DFT results

Ti$_2$TaNi$_6$Pt$_3$ [No. 25], Cu atom occupying a Ni lattice site (site 6 of 6), 8.33% Cu doping | LDA | lattice constant a: 3.731 Å | lattice constant b: 3.718 Å | lattice constant c: 10.83 Å | mean distance from the doped site to its 12 nearest neighbours: 2.624 Å | change in volume per atom: 0.561 %
HfWO$_5$ [No. 6] | PBEsol | lattice constant a: 3.879 Å | lattice constant b: 3.792 Å | lattice constant c: 6.544 Å
TiTaMo$_2$Si$_8$ [No. 21] | revTPSS | density of states within about 0.4 eV of the Fermi level: 0.370 states/eV per atom
orthorhombic NiGe, (010) facet, 5.2 Å thick film | PBE | mean distance to the nearest neighbour: 2.334 Å | distance between the film's outermost nuclei: 3.356 Å | shortest distance between two atoms: 2.331 Å